{"formula": "clean Cu(111) surface", "case": "surface Cu atom (bonded to 9 Cu, and to C and Co of the adsorbate; 0.1 Å above the adsorbate-free surface's top heavy atom; one of 2 alike) beside intact adsorbed Co(CO)3(NO), coverage 1.14 per nm²", "xc": "r2SCAN ΔSCF on r2SCAN+rVV10 geometries", "remark": "its lab check passed, but had no case like this", "BE(Cu 2p3/2) relative to the Fermi edge with single-line experimental calibration [eV]": 932.68, "Cu 2p3/2 BE shift from the substrate signal [eV]": -0.13, "Cu 2p3/2 initial-state shift vs. the substrate line [eV]": -0.20, "core-hole screening contribution to the Cu 2p3/2 BE shift relative to the substrate signal [eV]": 0.07}